Simulation summary

A neutral Rh-on-Pd antisite in RhPdO2 (space group R-3m) (28-atom cell) was studied in BEEF-vdW, where its near-Fermi-level density of states (DOS, window half-width ≈ 0.4 eV) equals 0.370 states/eV per atom. Within PBEsol, a neutral Au vacancy in hexagonal AlAuHf (space group P-6m2, No. 187) (36-site supercell) (remark: doubtful) is found to have a near-Fermi-level density of states (DOS, window half-width ≈ 0.4 eV) of 0.541 states/eV per atom. A neutral Pt antisite on the Zr site (15-fold site) in orthorhombic PtRh2Zr5 (space group Fmmm, No. 69) (32-site supercell) was studied in r²SCAN+SOC, where its near-Fermi-level density of states (DOS, window half-width ≈ 0.4 eV) equals 0.923 states/eV per atom. Within PBEsol, tetragonal dicobalt germanide (Co2Ge) (space group P4/nmm, No. 129) is found to have a near-Fermi-level density of states (DOS, window half-width ≈ 0.4 eV) of 1.116 states/eV per atom, a spin polarization near the Fermi level of -59.68 % and a max. atomic spin moment ms of 0.978 μ_B. A neutral C interstitial in FeCo2Pt (space group P4mm) (32-atom cell) was studied in optPBE-vdW, where its near-Fermi-level density of states (DOS, window half-width ≈ 0.4 eV) equals 1.022 states/eV per atom, its spin polarization near the Fermi level equals -47.63 %, its net μ_spin per cell equals 47.45 μ_B and its max. atomic spin moment ms equals 2.623 μ_B. A neutral Si vacancy (next to 3 Cu and 3 Ni) in trigonal CuNi3Ca2Si2 (space group P3m1, No. 156) (32-site supercell) was studied in HISS, where its near-Fermi-level density of states (DOS, window half-width ≈ 0.4 eV) equals 0.355 states/eV per atom. Within PBEsol, a Ni-for-Cu substitution in L12 Cu3Au (1 in every 24 substituted) is found to have a near-Fermi-level density of states (DOS, window half-width ≈ 0.4 eV) of 0.324 states/eV per atom. Within PBEsol, a Sr-for-Ca substitution in hexagonal Mg3Ca (space group P63/mmc, No. 194) (1 in every 12 substituted) is found to have a near-Fermi-level density of states (DOS, window half-width ≈ 0.4 eV) of 0.614 states/eV per atom. Within r²SCAN+D3(BJ), trigonal Ag2RhMg6 (space group P-3m1, No. 164) is found to have a near-Fermi-level density of states (DOS, window half-width ≈ 0.4 eV) of 0.340 states/eV per atom. Within MS0, La2Pt2GaGe5 (space group Amm2) is found to have a near-Fermi-level density of states (DOS, window half-width ≈ 0.4 eV) of 0.310 states/eV per atom. Within r²SCAN, trigonal Pt2TaSe6 (space group P-3m1, No. 164) is found to have a near-Fermi-level density of states (DOS, window half-width ≈ 0.4 eV) of 0.236 states/eV per atom. Within LDA, the neutral H interstitial in rhombohedral Sc3Y3MgSe8 (space group R-3m, No. 166) (30-site supercell) is found to have a near-Fermi-level density of states (DOS, window half-width ≈ 0.4 eV) of 0.320 states/eV per atom. A Mg-for-Al substitution in hexagonal AlTa3C2 (space group P63/mmc, No. 194) (x_Mg = 25%) was studied in vdW-DF2, where its near-Fermi-level density of states (DOS, window half-width ≈ 0.4 eV) equals 0.300 states/eV per atom. Within rev-vdW-DF2, a neutral Ta antisite on the W site (next to 1 Mo and 7 Ta) in orthorhombic MoW6Ta5 (space group Immm, No. 71) (24-site supercell) is found to have a near-Fermi-level density of states (DOS, window half-width ≈ 0.4 eV) of 0.655 states/eV per atom. PtAg3 (space group Pm-3m) was studied in HSE12s, where its near-Fermi-level density of states (DOS, window half-width ≈ 0.4 eV) equals 0.222 states/eV per atom. The neutral C interstitial in hexagonal Ir3Ti4 (space group P63/m, No. 176) (28-site supercell) was studied in r²SCAN, where its near-Fermi-level density of states (DOS, window half-width ≈ 0.4 eV) equals 0.677 states/eV per atom. hexagonal TiNi6Ge4 (space group P-6m2, No. 187) was studied in LAK, where its near-Fermi-level density of states (DOS, window half-width ≈ 0.4 eV) equals 0.553 states/eV per atom. AuAg14Bi (space group Amm2) was studied in r²SCAN+SOC, where its near-Fermi-level density of states (DOS, window half-width ≈ 0.4 eV) equals 0.284 states/eV per atom. A C-for-N substitution (site 3 of 4) in tetragonal Ti5HfN6 (space group P4/mmm, No. 123) (1 in every 24 substituted) was studied in r²SCAN, where its near-Fermi-level density of states (DOS, window half-width ≈ 0.4 eV) equals 0.390 states/eV per atom. Within r²SCAN, monoclinic ordered Hf1.5Ti0.5VTa2C5 (space group Pm, No. 6) is found to have a near-Fermi-level density of states (DOS, window half-width ≈ 0.4 eV) of 0.303 states/eV per atom and an enthalpy of mixing ΔH_mix from the R3m end members Ti2VTa2C5 and Hf2VTa2C5 of 5.277 meV/atom. A substitutional Li atom in 2H-silver (x_Li = 4.17%) was studied in optPBE-vdW (remark: doubtful), where its near-Fermi-level density of states (DOS, window half-width ≈ 0.4 eV) equals 0.240 states/eV per atom. Within PBEsol, a Ni-for-Fe substitution in hexagonal Al2Fe3Ge (space group P63/mmc, No. 194) (1 in every 18 substituted) is found to have a near-Fermi-level density of states (DOS, window half-width ≈ 0.4 eV) of 0.604 states/eV per atom, a spin polarization near the Fermi level of -41.07 %, a net μ_spin per cell of 24.44 μ_B and a max. atomic spin moment ms of 1.640 μ_B. Within BEEF-vdW, rhombohedral GaPt6Ba2Ge (space group R-3m, No. 166) is found to have a near-Fermi-level density of states (DOS, window half-width ≈ 0.4 eV) of 0.408 states/eV per atom. triclinic Hf2Ti5C2N5 (space group P-1, No. 2) was studied in HSE06, where its near-Fermi-level density of states (DOS, window half-width ≈ 0.4 eV) equals 0.246 states/eV per atom.